Computed values

Y20Si11Bi [Amm2] by r2SCAN → bulk modulus K 74 GPa
MgNi6Ga6 [Immm] by r2SCAN → atomic volume 13.0 Å³/atom